Calculated properties

BaNi2Al9 [P6/mmm] by r²SCAN => average atomic basin volume of barium from Bader analysis 27.0 Å^3, average atomic basin volume of nickel from Bader analysis 32.1 Å^3, average atomic basin volume of aluminum from Bader analysis 13.6 Å^3
La3Mg2Pd3 [P63/mcm] by r²SCAN => cell volume per atom 24 Å³/atom
Fe6CoPt5 [Immm] by r2SCAN + spin-orbit coupling => anisotropy constant K 5.52 MJ/m³, magnetocrystalline anisotropy energy 0.80 meV per magnetic atom, μ₀H_a 8.6 T, magnetic hardness parameter √(K/(μ₀M_s²)) 1.63, theoretical limit of the magnetic energy product (BH)_max 518 kJ/m³, total spin magnetisation (μ₀M_spin) 1.61 T
C12H12Br2Cl2CuN2 [P-1] by r2SCAN+rVV10 => shortest H–C bond length 1.08 Å, shortest N–C bond length 1.33 Å, minimum C–C interatomic distance 1.38 Å, shortest C–Cl bond length 1.73 Å, shortest N–Cu bond length 1.97 Å, shortest Cu–Br bond length 2.42 Å
HfMnSi [Pnma] by r²SCAN => zz component of the Hf electric-field-gradient tensor in its principal axis system 6.50 ×10²¹ V/m², ηQ(Hf) 0.16, abs(CQ) for Hf 530 MHz, highest nuclear quadrupole resonance frequency of hafnium 113 MHz, zz component of the Mn electric-field-gradient tensor in its principal axis system 1.54 ×10²¹ V/m², ηQ(Mn) 0.97
C10H12O2S4W [P-1] by r2SCAN+rVV10 => electron effective mass along an axis tilted 10 degrees from [1−1−1] 3.6 m_e, electron effective mass along an axis tilted 30 degrees from [111] 8.0 m_e
NaGeVS3 [P21/m] by r2SCAN+rVV10 => shortest Ge–S bond length 2.34 Å, shortest V–S bond length 2.34 Å, shortest Na–S bond length 2.75 Å
IrVO5 [C2/c] by r²SCAN => elastic stiffness constant C46 -8.3 GPa
Cs2KCeCl6 [Fm-3m] by r2SCAN+U => n-type DOS effective mass 25 m_e, conduction band effective density of states Nc at room temperature 3.1e+21 per cm³, CB1–CB2 separation within the CBM spin channel 0.00 eV, energy offset to the CBM of the other spin channel 0.83 eV, hole density-of-states effective mass 22 m_e, effective valence band density of states (300 K) 2.6e+21 per cm³
Sr2Pt4CuSn3 [P-4m2] by r²SCAN => average atomic basin volume of strontium from Bader analysis 18.8 Å^3, average atomic basin volume of platinum from Bader analysis 26.6 Å^3, average atomic basin volume of copper from Bader analysis 15.5 Å^3, average atomic basin volume of tin from Bader analysis 20.6 Å^3
Zr3Ag [Pm-3n] by r²SCAN => real part of the dielectric constant at a wavelength of 633 nm -13, optical dielectric constant (imaginary part, 633 nm) 23
Na4ScSbO6 [C2] by r2SCAN shifted to the HSE06 gap => threshold energy for direct absorption of 1 per micrometer 5.01 eV, calculated excess of the optical onset over the energy gap 0.16 eV, threshold energy for direct absorption of 10 per micrometer 5.57 eV, coefficient of direct absorption for 589 nm light 0.00 per μm, ideal solar cell efficiency η (thickness L = 0.5 μm, direct absorption) 0.0 %
ZrFe6Al6 [Immm] by r²SCAN => density of states at the Fermi energy 0.45 per eV per atom
In6Ga7 [R-3m] by r²SCAN => bare Drude plasma energy 8.59 eV, smallest principal value of unscreened ħω_p 7.96 eV, first (lowest) plasmon energy 12.16 eV, plasmonic figure of merit −ε′/ε″ at 633 nm 3.1, αs (opaque sample) 8 %, luminous transmittance of a 10 nm thick film 11 %
Y6C3S2 [C2/m] by r²SCAN => ⟨q_Bader⟩(Y) 1.71 e, ⟨q_Bader⟩(C) -2.37 e, ⟨q_Bader⟩(S) -1.58 e
MgTa3S6 [P6322] by r²SCAN => bare Drude plasma energy 2.58 eV, smallest principal value of unscreened ħω_p 1.61 eV, first (lowest) plasmon energy 0.91 eV, width of the transparent region above the plasmon frequency 1.04 eV, αs (opaque sample) 70 %, luminous transmittance of a 10 nm thick film 54 %